Calculated properties

When the reaction O-BCl2* + H2 → O-BHCl* + HCl (co-reactant's ligand exchange; following O-H* + BCl3 → O-BCl2* + HCl; the grafted B is bonded to one O of the surface) on α-cristobalite SiO₂(101) with a single-silanol surface concentration of 4.9 × 10¹⁴ cm⁻² (cell area 1.63 nm²) is calculated with r2SCAN+rVV10, the length of the new B-H bond in the product is 1.19 Å.